Computed values

| Crystal | Symmetry | System | Method | Remark | Result |
|---|---|---|---|---|---|
| ZnInGaO4 | R3m | Al on Ga's site, ordered model, neutral, 1e20 defects/cm³, averaged over directions | HSE06 (partly with r2SCAN force constants) + T-matrix and Boltzmann transport | the same calculation in r2SCAN missed its lab check; the real, disordered material conducts heat much less well | lattice thermal conductivity κ_L at 300 K for a boundary mean free path of 20 nm 5.64 W/(m·K); lattice thermal conductivity κ_L at 300 K for a boundary mean free path of 100 nm 10.3 W/(m·K); lattice thermal conductivity κ_L at 300 K for a boundary mean free path of 1000 nm 17.6 W/(m·K) |
| 4H-SiC | P6_3mc | silicon monovacancy (V_Si), 4H structure, h site of the Si sublattice, defect charge +2, scattering by free carriers omitted, mean over directions | r2SCAN + T-matrix and Boltzmann transport | this method missed its lab check on dopants that give free carriers; the defect's scattering is probably a little low; the change in the bonds probably reaches beyond the atoms calculated; a lower structure may have been missed; this charge state may not be the stable one; sensitive to a small gap between the defect's levels | lattice thermal conductivity at 300 K for a defect concentration of 1 × 10¹⁷ cm⁻³ 427 W/(m·K); phonon thermal conductivity at 300 K and a defect density of 1 × 10¹⁸ cm⁻³ 411 W/(m·K); κ_L at 300 K with 1 × 10¹⁹ defects/cm³ 314 W/(m·K); lattice thermal conductivity at 300 K for a defect concentration of 1 × 10²⁰ cm⁻³ 140 W/(m·K) |